Computed values

RPBE//rev-vdW-DF2 run on CHNH2* → NH2* + CH* on Si-terminated RhSi(011) (MnP type, lattice parameters b < a < c) (remark: not checked against measurements) finished: reaction energy E_rxn, non-interacting separate adsorbates = -0.08 eV
r2SCAN ΔSCF run on alpha-Al2O3 (R-3c), C_{Al}-H_{i}, charge +2, atom: O with 1 C at 1.29 Å and 2 Al at 1.98 to 1.99 Å, 1.3 Å from the defect (remark: such values missed their lab check) finished: binding-energy shift of the O 1s photoemission peak from its position in the defect-free material = 3.38 eV, initial-state term of ΔE_B(O 1s) (defective minus perfect crystal) = 3.32 eV, screening contribution to the O 1s binding-energy shift with respect to the pristine crystal = 0.06 eV
transition-state theory on optB88-vdW//r2SCAN+rVV10 run on bare W(110) slab, (cyclopentadienyl)tris(dimethylamido)hafnium adsorbed on a full inhibitor layer of ethanol (bound by EtOH → C2H5O* + ½ H2; 6.7 per nm²), 1.48 nm² cell, gas at 10 Pa (remark: not checked against measurements; with estimated vibrations) finished: log10 θ_mol,eq (fractional, non-reactive) at 250 °C = -6.8
scalar-relativistic r2SCAN run on free pair of neutral calcium and zirconium atoms, lowest electronic state found, classical scattering by the repulsive part of the potential, Zr striking Ca at rest, by laboratory energy (remark: not checked against measurements) finished: nuclear contribution to the stopping cross section at 328 eV = 579 eV Å², nuclear contribution to the stopping cross section at 983 eV = 1050 eV Å², nuclear contribution to the stopping cross section at 3276 eV = 1790 eV Å², nuclear contribution to the stopping cross section at 9828 eV = 2590 eV Å²
r2SCAN+rVV10 run on Pca2₁ Hf0.5Zr0.5O2 with 3.12% Mg on cation sites, compensated by vacancies on 1.56% of O sites, stress-free, one quasi-random Zr16Hf15MgO63 cell, single domain, axis 1 the long one and 3 along the polarization as counted from fluorite (remark: not checked against measurements) finished: piezoelectric modulus e33 = -1.34 C m⁻², piezoelectric modulus e31 = -1.42 C m⁻², piezoelectric modulus e32 = -1.59 C m⁻², piezoelectric modulus e15 = -0.22 C m⁻², piezoelectric modulus e24 = 0.68 C m⁻²
LDA run on 5-layer stack of GaS in AbbA BccB CaaC AbbA BccB stacking, sites lettered from the bottom, anions in capitals (remark: not checked against measurements) finished: calculated band gap = 1.5 eV
rev-vdW-DF2 run on (110) facet of IrAl, Al/Ir-terminated, with adsorbed Al atoms, 1.02 nm² cell (remark: not checked against measurements; lies above a mixture of thinner and denser layers in rev-vdW-DF2) finished: average formation energy per adsorbed species at 5.9 per square nanometre, referred to solid aluminum = -0.59 eV, average formation energy per adsorbed species at 7.8 per square nanometre, referred to solid aluminum = -0.51 eV
RPBE//rev-vdW-DF2 run on CH3CHCH(a) → CH3CCH(a) + H(a) on the Si-terminated (111) face of CoSi2 (remark: not checked against measurements) finished: reaction energy E_rxn, non-interacting separate adsorbates = -0.02 eV